Simulation summary

compound, case, method, remark, result
reaction Co(acac)2* → Co(CH3C(O)CHC(CH2)O)(acac)* + H* on Co/Si-terminated CoSi(100) precovered with 10.2 H per nm², "1.56 nm² cell, acac: acetylacetonate", RPBE//rev-vdW-DF2, "the reactant is unbound in this method, so this means little", activation barrier relative to the adsorbed reactant 1.73 eV
SiF₂I* → SiF₂* + I* on Si-terminated HfSi(210) (b < c < a), -, RPBE//rev-vdW-DF2, -, activation barrier relative to the adsorbed reactant 0.06 eV
splitting of surface-bound HCOOH into surface-bound HCOO and H on the molybdenum (110) surface already carrying 2.3 ethylcyclopentadienyl ligands per square nanometer, 1.75 nm² cell, optB88-vdW//rev-vdW-DF2, the same calculation in rev-vdW-DF2 missed its lab check on clean surfaces' barriers, activation barrier relative to the adsorbed reactant 0.47 eV; reverse activation energy relative to the separately adsorbed products 1.69 eV
SiHBr₃* → SiHBr₂* + Br* on W(110), -, optB88-vdW//rev-vdW-DF2, the same calculation in rev-vdW-DF2 missed its lab check; it probably has a faster way to split, activation barrier relative to the adsorbed reactant 0.03 eV; apparent activation energy relative to the gas-phase reactant -0.90 eV
CH₃I* → CH₃* + I* step on the (101) face of Al/Cu-terminated θ-CuAl₂, -, r²SCAN+rVV10//rev-vdW-DF2, the same calculation in rev-vdW-DF2 missed its lab check, activation barrier relative to the adsorbed reactant 0.58 eV; apparent activation energy relative to the gas-phase reactant 0.15 eV
CH₃CH₂I* → CH₂CH₂I* + H* on Rh(111) already carrying 3.0 × 10¹⁴ CH₂CHCH₂/cm², 1.01 nm² cell, r²SCAN+rVV10//rev-vdW-DF2, the same calculation in rev-vdW-DF2 missed its lab check on clean surfaces' barriers; the slab's lower magnetic state isn't used, "activation barrier relative to the adsorbed reactant 0.94 eV; ΔΔE_TS (covered − clean, each vs. gas phase) 1.12 eV"
the reaction SiI2OCH(CH2N(CH3)2)(CH3)* → SiIOCH(CH2N(CH3)2)(CH3)* + I* on Ni/Si-terminated NiSi(010) (axes b < a < c), -, optB88-vdW//rev-vdW-DF2, the same calculation in rev-vdW-DF2 missed its lab check; the surface itself rearranges, activation barrier relative to the adsorbed reactant 0.10 eV
RhCl₃(ad) → RhCl₂(ad) + Cl(ad) on Al/Rh-terminated RhAl(110) precovered with CH₃ at 7.9 × 10¹⁴ cm⁻², 1.01 nm² cell, optB88-vdW//rev-vdW-DF2, the same calculation in rev-vdW-DF2 missed its lab check on clean surfaces' barriers; an adsorbed state may be short-lived, activation barrier relative to the adsorbed reactant 0.39 eV